HSE06 run on TaIr3Al2 (P4/mmm), at 5 GPa finished: volume per atom = 13.8 A^3/atom
HSE06@PBE run on orthorhombic Ta3N5, ε_[100] = +3%, uniaxial finished: calculated band gap Eg = 2.30 eV
MACE-MPA-0 (machine-learned potential) run on PdAgCuO4 (Imma) finished: bulk modulus B = 91 GPa
r2SCAN run on tetragonal TaMo2B2 (P4/mbm), (001) biaxial strain, ε = +1.6% (remark: doubtful) finished: ΔE vs. the undeformed cell = 11.51 meV/atom
PBEsol run on tetragonal V2Si (I4/mmm) finished: volume per atom = 12.7 A^3/atom
AM05 run on monoclinic Hf2W2C3 (C2/m) finished: mean density of states in a window of roughly ±0.2 eV centred on EF = 0.408 states/eV per atom
TPSS run on AsSbSeTe2 (C2) finished: calculated Eg (direct) = 0.499 eV
PBEsol run on orthorhombic GaAlNSb (Pmc2_1) finished: E_f = -0.27 eV atom⁻¹
PBEsol run on monoclinic Cd3AlGa2Bi3Te3 (Cm), Cm site ordering, fraction of unlike pairs = 56% finished: relative energy vs. the Cm ordering with 67% heteroatomic pairs = -0.162 meV/atom
PET-OMat-S (machine-learned potential) run on tetragonal La2CoNiCu2Si4 (P4mm), (110) biaxial strain, ε = +3% finished: ΔE vs. the undeformed cell = 14.59 meV/atom, avg. in-plane stress (+ = tension) = 4.594 GPa
PBEsol run on hexagonal Ca2PdCuP2 (P-6m2) finished: calculated band gap Eg = 0.00 eV
PBEsol run on tetragonal EuCo4P3 (P4/mmm) finished: c13 = 90.45 GPa, c33 = 124.6 GPa, c44 = 84.37 GPa, largest local spin magnetic moment μ_spin = 6.663 μ_B, Poisson's ratio (Hill) = 0.242, polycrystalline longitudinal elastic wave velocity vl = 5.649 km s⁻¹
PET-OMat-S (machine-learned potential) run on monoclinic Sc4PbAsTe2 (P2/m) finished: bulk modulus B = 64 GPa
PET-MAD-S 1.6+D3(BJ) (machine-learned potential) run on monoclinic LiH2I (P2_1/m), (001) biaxial strain, ε = -0.75% finished: ΔE vs. the undeformed cell = 0.276 meV/atom, avg. in-plane stress (+ = tension) = -0.318 GPa
BEEF-vdW run on monoclinic La3YAu4Si4 (C2/m) finished: mean density of states in a window of roughly ±0.4 eV centred on EF = 0.517 states/eV per atom
LDA run on cubic SrO (Pm-3m) finished: CBM effective mass = 0.47 m_0; vs lab value: SrO (Fm-3m): electron mass = 0.77 m_e (polaron, Hall mobility)